{"formula": "3C-SiC (F-43m) with Ga on 3.12% of the C sites (1.5×10²¹ cm⁻³)", "case": "periodic array of neutral dopants, at the undoped r2SCAN lattice, no spin-orbit coupling", "xc": "TASK on r2SCAN geometries", "remark": "not checked against measurements; the valence band edge is ill-defined", "calculated mean energy of the minority-spin Ga p level in the gap (above the valence band edge) [eV]": 1.10, "calculated bottom of the minority-spin Ga p level in the gap (above the valence band edge) [eV]": 0.76, "calculated top of the minority-spin Ga p level in the gap (above the valence band edge) [eV]": 1.37, "filling of the minority-spin Ga p level in the gap [%]": 67, "share on Ga of the minority-spin Ga p level in the gap [%]": 31}